Computed values

HSE06+D3(BJ) predicts that bismuthinite (Bi2S3) (Pnma) (+1.5% biaxial strain in the (100) plane, other dimensions held) has a calculated band gap of 1.9 eV. As measured, unstrained Bi2S3 (Pnma) has a band gap of 1.3 eV (298 K). HSE06 hybrid DFT predicts that ordered ZrS1.5Se0.5 (Pm, #6) has a calculated band gap of 1.4 eV.